PBEsol predicts that antipolar orthorhombic (Pbca) HfO2 doped with 75 cat.% Zr (0 GPa, Zr24Hf8O64 quasirandom supercell, single configuration) has a shortest edge of the pseudocubic cell of 5.014 Å, a middle edge of the pseudocubic cell of 5.065 Å and a longest edge of the pseudocubic cell of 5.241 Å.